DFT results

| crystal | symmetry | system | functional | result | lab value |
|---|---|---|---|---|---|
| B3 Be1 Li1 O8 Sr2 | P2$_{1}$/c, #14 | at 300 K | r2SCAN | κ$_{L}$ along b 1.4 W/m·K | - |
| Rb$_{2}$Ni(H$_{2}$P$_{2}$O$_{7}$)$_{2}$·2H$_{2}$O | P$\bar{1}$, #2 | at 300 K | r2SCAN+U | a-axis phonon thermal conductivity κ$_{ph}$ 1.4 W/m·K; LTC along the c-axis 1.4 W/m·K | - |
| O8 S2 V1 | C2/m, #12 | at 300 K | r2SCAN+U+rVV10 | a-axis phonon thermal conductivity κ$_{ph}$ 1.5 W/m·K; κ$_{L}$ along b 0.82 W/m·K; LTC along the c-axis 8.9 W/m·K | - |
| La2O2(CO3) | C2/c | at 300 K | r2SCAN | a-axis phonon thermal conductivity κ$_{ph}$ 2.7 W/m·K; κ$_{L}$ along b 2.7 W/m·K; LTC along the c-axis 2.8 W/m·K | - |
| Ba3Ta6Si4O26 | P-62m | at 600 K | r2SCAN | LTC along the c-axis 2.7 W/m·K | - |
| Co1 O14 S2 Te2 Y2 | P$\bar{1}$, #2 | at 300 K | r2SCAN+U | phonon thermal conductivity 2.2 W/m·K; lattice thermal conductivity κ$_{pure}$ of isotopically pure material 2.2 W/m·K; lattice thermal conductivity at a grain size of 100 nm 1.8 W/m·K; lattice thermal diffusivity α$_{L}$ 1.0 mm²/s; anharmonic phonon linewidth as a percentage of phonon frequency (weighted by heat capacity) 2.4 | - |
| B12 H12 Tl2 | Fm$\bar{3}$, #202 | at 300 K | r2SCAN | phonon thermal conductivity 0.50 W/m·K; lattice thermal conductivity κ$_{pure}$ of isotopically pure material 0.51 W/m·K; lattice thermal conductivity at a grain size of 100 nm 0.44 W/m·K; lattice thermal diffusivity α$_{L}$ 0.37 mm²/s | - |
| Cu3Mo2O9 | P-1 | at 300 K | r2SCAN | phonon thermal conductivity 1.4 W/m·K; lattice thermal conductivity κ$_{pure}$ of isotopically pure material 1.4 W/m·K; lattice thermal conductivity at a grain size of 100 nm 1.3 W/m·K; lattice thermal diffusivity α$_{L}$ 0.59 mm²/s; anharmonic phonon linewidth as a percentage of phonon frequency (weighted by heat capacity) 4.0 | - |
| B1 Cl2 Cs1 O3 Zn2 | R32, #155 | at 300 K | r2SCAN | phonon thermal conductivity 0.94 W/m·K; lattice thermal conductivity κ$_{pure}$ of isotopically pure material 0.95 W/m·K; lattice thermal conductivity at a grain size of 100 nm 0.86 W/m·K; lattice thermal diffusivity α$_{L}$ 0.67 mm²/s; anharmonic phonon linewidth as a percentage of phonon frequency (weighted by heat capacity) 4.7 | - |
| Li$_{2}$C$_{2}$N$_{8}$·2H$_{2}$O | P$\bar{1}$, #2 | at 300 K | r2SCAN+rVV10 | phonon thermal conductivity 7.8 W/m·K; lattice thermal conductivity κ$_{pure}$ of isotopically pure material 7.8 W/m·K; lattice thermal conductivity at a grain size of 100 nm 5.6 W/m·K; lattice thermal diffusivity α$_{L}$ 4.0 mm²/s; anharmonic phonon linewidth as a percentage of phonon frequency (weighted by heat capacity) 1.5 | - |
| Ca1 Fe1 O12 P3 Ti1 | R3c, #161 | at 300 K | r2SCAN+U | phonon thermal conductivity 2.1 W/m·K; lattice thermal conductivity κ$_{pure}$ of isotopically pure material 2.2 W/m·K; lattice thermal conductivity at a grain size of 100 nm 1.9 W/m·K; lattice thermal diffusivity α$_{L}$ 1.0 mm²/s; anharmonic phonon linewidth as a percentage of phonon frequency (weighted by heat capacity) 3.1 | - |
| Mg4 N12 P6 Se1 | I$\bar{4}$3m, #217 | at 600 K | r2SCAN | phonon thermal conductivity 14 W/m·K; lattice thermal conductivity at a grain size of 100 nm 6.6 W/m·K; lattice thermal diffusivity α$_{L}$ 4.9 mm²/s | - |
| CsCdP3O9 | Pnma | at 300 K | r2SCAN | phonon thermal conductivity 0.89 W/m·K; lattice thermal conductivity κ$_{pure}$ of isotopically pure material 0.89 W/m·K; lattice thermal conductivity at a grain size of 100 nm 0.80 W/m·K; lattice thermal diffusivity α$_{L}$ 0.53 mm²/s; anharmonic phonon linewidth as a percentage of phonon frequency (weighted by heat capacity) 3.5 | - |
| SrCrSi4O10 | P4/ncc | at 300 K | r2SCAN+U | a-axis phonon thermal conductivity κ$_{ph}$ 2.2 W/m·K; κ$_{L}$ along b 2.2 W/m·K; LTC along the c-axis 1.0 W/m·K | - |
| Cs2PtTeO6 | P-3m1 | at 300 K | r2SCAN | a-axis phonon thermal conductivity κ$_{ph}$ 0.65 W/m·K; κ$_{L}$ along b 0.65 W/m·K; LTC along the c-axis 28 W/m·K | - |
| Pt(NO3)2 | P21/c | at 300 K | r2SCAN+rVV10 | a-axis phonon thermal conductivity κ$_{ph}$ 2.1 W/m·K; κ$_{L}$ along b 4.3 W/m·K; LTC along the c-axis 6.5 W/m·K | - |
| Mg1 Mo1 O6 Te1 | P2$_{1}$2$_{1}$2, #18 | at 300 K | r2SCAN+rVV10 | a-axis phonon thermal conductivity κ$_{ph}$ 3.8 W/m·K; κ$_{L}$ along b 4.2 W/m·K; LTC along the c-axis 1.4 W/m·K | - |
| LaC2IO6 | C2/c | at 300 K | r2SCAN | phonon thermal conductivity 3.7 W/m·K; lattice thermal conductivity κ$_{pure}$ of isotopically pure material 3.7 W/m·K; lattice thermal conductivity at a grain size of 100 nm 2.9 W/m·K; lattice thermal diffusivity α$_{L}$ 2.1 mm²/s; anharmonic phonon linewidth as a percentage of phonon frequency (weighted by heat capacity) 2.1 | - |
| dolomite-type SrMg(CO$_{3}$)$_{2}$ | - | at 300 K | r2SCAN | phonon thermal conductivity 2.8 W/m·K; lattice thermal conductivity κ$_{pure}$ of isotopically pure material 2.8 W/m·K; lattice thermal conductivity at a grain size of 100 nm 2.4 W/m·K; lattice thermal diffusivity α$_{L}$ 1.2 mm²/s; anharmonic phonon linewidth as a percentage of phonon frequency (weighted by heat capacity) 4.0 | - |
| sulphohalite (Na$_{6}$(SO$_{4}$)$_{2}$ClF) | - | at 300 K | r2SCAN | phonon thermal conductivity 2.0 W/m·K; lattice thermal conductivity κ$_{pure}$ of isotopically pure material 2.0 W/m·K; lattice thermal conductivity at a grain size of 100 nm 1.8 W/m·K; lattice thermal diffusivity α$_{L}$ 0.88 mm²/s; anharmonic phonon linewidth as a percentage of phonon frequency (weighted by heat capacity) 3.0 | - |
| C2 Na2 Pd1 | P$\bar{3}$m1, #164 | at 300 K | r2SCAN | a-axis phonon thermal conductivity κ$_{ph}$ 2.3 W/m·K; κ$_{L}$ along b 2.3 W/m·K; LTC along the c-axis 15 W/m·K | - |
| BaAgB9O15 | R3c | at 300 K | r2SCAN | LTC along the c-axis 3.7 W/m·K | - |
| B2 O6 Sr3 | R$\bar{3}$c, #167 | at 300 K | r2SCAN | LTC along the c-axis 1.4 W/m·K | - |
| anhydrite (CaSO4) | Cmcm | at 300 K | r2SCAN | phonon thermal conductivity 6.2 W/m·K; lattice thermal conductivity κ$_{pure}$ of isotopically pure material 6.2 W/m·K; lattice thermal conductivity at a grain size of 100 nm 5.0 W/m·K; lattice thermal diffusivity α$_{L}$ 2.9 mm²/s; anharmonic phonon linewidth as a percentage of phonon frequency (weighted by heat capacity) 1.4 | thermal conductivity = 5.1 W/(m K) (anhydrite, 298 K, average of literature measurements, mostly 20-35 C) |
| Ca3 Ge3 Mo2 O12 | Ia$\bar{3}$d, #230 | at 300 K | r2SCAN+U | phonon thermal conductivity 5.7 W/m·K; lattice thermal conductivity κ$_{pure}$ of isotopically pure material 5.7 W/m·K; lattice thermal conductivity at a grain size of 100 nm 4.0 W/m·K; lattice thermal diffusivity α$_{L}$ 2.2 mm²/s; isochoric volumetric heat capacity 2.53 MJ/(m³ K); anharmonic phonon linewidth as a percentage of phonon frequency (weighted by heat capacity) 1.3 | - |
| CaZn2Si2O7·H2O | Aea2 | at 300 K | r2SCAN | phonon thermal conductivity 4.0 W/m·K; lattice thermal conductivity κ$_{pure}$ of isotopically pure material 4.1 W/m·K; lattice thermal conductivity at a grain size of 100 nm 2.8 W/m·K; lattice thermal diffusivity α$_{L}$ 1.7 mm²/s; anharmonic phonon linewidth as a percentage of phonon frequency (weighted by heat capacity) 2.6 | - |
| Fe2 O4 Si1 | R$\bar{3}$, #148 | at 300 K | r2SCAN+U | phonon thermal conductivity 9.6 W/m·K; lattice thermal conductivity κ$_{pure}$ of isotopically pure material 9.6 W/m·K; lattice thermal conductivity at a grain size of 100 nm 6.9 W/m·K; lattice thermal diffusivity α$_{L}$ 3.2 mm²/s; anharmonic phonon linewidth as a percentage of phonon frequency (weighted by heat capacity) 1.6 | Fe2 O4 Si1 (Pnma): thermal conductivity = 3.5 W/(m K) (296 K) |
| K2CaSi2O5(CO3) | P6322 | at 300 K | r2SCAN | a-axis phonon thermal conductivity κ$_{ph}$ 2.8 W/m·K; κ$_{L}$ along b 2.8 W/m·K; LTC along the c-axis 1.5 W/m·K | - |
| CuSO4·H2O | P-1 | at 300 K | r2SCAN | phonon thermal conductivity 2.7 W/m·K; anharmonic phonon linewidth as a percentage of phonon frequency (weighted by heat capacity) 3.1 | - |
| AgSc(SeO4)2 | C2/m | at 300 K | r2SCAN | phonon thermal conductivity 1.3 W/m·K; lattice thermal conductivity κ$_{pure}$ of isotopically pure material 1.3 W/m·K; lattice thermal conductivity at a grain size of 100 nm 1.3 W/m·K; lattice thermal diffusivity α$_{L}$ 0.64 mm²/s; anharmonic phonon linewidth as a percentage of phonon frequency (weighted by heat capacity) 5.0 | - |
| Mg3Si4O10(OH)2 | P-1 | at 300 K | r2SCAN+rVV10 | phonon thermal conductivity 17 W/m·K; lattice thermal conductivity κ$_{pure}$ of isotopically pure material 17 W/m·K; lattice thermal diffusivity α$_{L}$ 7.0 mm²/s; anharmonic phonon linewidth as a percentage of phonon frequency (weighted by heat capacity) 0.90 | thermal conductivity = 6.1 W/(m K) (talc, polycrystal, 298 K) |
| Ni1 O12 P4 Zn1 | C2/c, #15 | at 300 K | r2SCAN+U | phonon thermal conductivity 2.3 W/m·K; lattice thermal conductivity κ$_{pure}$ of isotopically pure material 2.3 W/m·K; lattice thermal conductivity at a grain size of 100 nm 1.9 W/m·K; lattice thermal diffusivity α$_{L}$ 1.0 mm²/s; anharmonic phonon linewidth as a percentage of phonon frequency (weighted by heat capacity) 2.0 | - |